formula  symmetry  system  theory  remark  result
Pb2CdSn2S5  R-3m  (11-20) facet, t_film = 8.1 Å  r2SCAN  -  mean distance to the nearest neighbour 2.633 Å; distance between the film's outermost nuclei 6.803 Å; shortest distance between two atoms 2.563 Å
Mg3CdSn2O8  C2/m  neutral Sn vacancy, 28-atom cell  r2SCAN  -  net spin moment of the cell 4 μB; largest spin moment on one atom 0.768 μB
Hf2S3Se  Pm  nanosheet, 2 monolayers  HSE06+D3  -  mean distance to the nearest neighbour 2.548 Å; height between the outermost atoms 9.250 Å; mean spacing of the layers 6.182 Å
Ag2HgGeSe2Te2  Fmm2  (1 1 0) facet, t_film = 15.3 Å  r2SCAN+rVV10  -  electron affinity 4.47 eV
Pt3Al  Pm-3m  In dopant on a Pt site, site fraction 1/24  PET-MAD-S 1.6 (machine-learned potential)  -  substitution energy -0.08 eV
PtZn2Al  P63/mmc  neutral Pt antisite on the Zn site, 32-atom cell, chemical potentials of the pure elements  r2SCAN+SOC  doubtful: it includes the strain energy of another functional's geometry  formation energy -0.37 eV
MoFeRhNi  I-4m2  (100) surface, 3.6 Å film  PBEsol  -  magnetic moment 0.60 μB per atom
Ca2MnN3  P-1  (001) surface, 5.8 Å film  r2SCAN  -  ionization energy 3.12 eV
Cs2AgVS4  Fddd  Sn dopant on a vanadium site, site fraction 1/4  PBEsol  -  substitution energy 3.04 eV
CrSi2-type NbGe2  -  neutral Nb antisite on the Ge site, Ge-rich case, periodic cell with 27 atoms  r2SCAN  -  formation energy 2.20 eV
ZnCdHg8S4Se6  C222  -  Stillinger-Weber (force field)  -  bulk modulus 58 GPa
Ca3Mg2Ga  C2/m  Al dopant on a Ga site, site fraction 1/6  r2SCAN  -  density of states within about 0.4 eV of the Fermi level 0.656 states/eV per atom
LaYAuZn  F-43m  Ag dopant on an Au site, site fraction 1/8  PBEsol  -  density of states within about 0.4 eV of the Fermi level 0.956 states/eV per atom
Ni5Cu  P-6m2  (11-20) facet, t_film = 3.7 Å  r2SCAN  -  surface energy 2.28 J/m²
GaAl7P7As  Cm  neutral Li at an interstitial site, 32-atom cell, chemical potentials of the pure elements  HSE06  doubtful: it includes the strain energy of another functional's geometry  formation energy 0.60 eV
InGaAl3As5  Cm  -  HSE06  -  calculated band gap 1.89 eV